We ran r2SCAN+rVV10 on monoclinic SrLa5Te6 (C2/m) and found that its electronic DOS at the Fermi energy is 0.58 per eV per atom.

When tetragonal ordered CsSrAs0.5P0.5 (P4mm) is calculated with HSE06 hybrid DFT, the calculated band-gap energy is 1.83 eV.

When InTi4S8 (F-43m) is calculated with r2SCAN meta-GGA, the ratio of bulk modulus to shear modulus is 2.06, the longitudinal sound velocity is 5.55 km/s, the sound velocity v_T (shear mode) is 3.02 km/s, the average elastic wave velocity v_m is 3.37 km/s, the Debye temp. is 367 K and the minimum phonon thermal conductivity is 0.87 W m⁻¹ K⁻¹.

When orthorhombic InAlSe3 (Cmc2_1) is calculated with r2SCAN+rVV10, the ratio of bulk modulus to shear modulus is 2.23, the longitudinal sound velocity is 3.34 km/s, the sound velocity v_T (shear mode) is 1.77 km/s, the average elastic wave velocity v_m is 1.98 km/s, the Debye temp. is 200 K and the minimum phonon thermal conductivity is 0.44 W m⁻¹ K⁻¹.

When monoclinic NbSbO5 (C2/c) is calculated with r2SCAN meta-GGA, the Bader volume averaged over Nb sites is 9.1 Å3, the Bader volume averaged over Sb sites is 8.8 Å3 and the Bader volume averaged over O sites is 13.6 Å3.

When tetragonal LaNiRhGaP (P4/nmm) is calculated with r2SCAN meta-GGA, the real part of the dielectric function at 633 nm is -1.4 and the imaginary part of the dielectric function at 633 nm is 18.

When PbY3O6 (R-3) is calculated with r2SCAN meta-GGA, the O 2p PDOS per atom integrated over occupied states is 4.9 and the centroid of the occupied O 2p PDOS (E_VBM = 0) is -2.65 eV.

We ran r2SCAN+rVV10 on tetragonal CaLa2Sb2 (P4/mbm) and found that its La 5d PDOS per atom integrated over occupied states is 2.2, its centroid of the occupied La 5d PDOS (E_F = 0) is -2.06 eV, its La 4f PDOS per atom integrated over occupied states is 0.2, its centroid of the occupied La 4f PDOS (E_F = 0) is -1.66 eV, its Sb 5s PDOS per atom integrated over occupied states is 1.5 and its centroid of the occupied Sb 5s PDOS (E_F = 0) is -9.23 eV.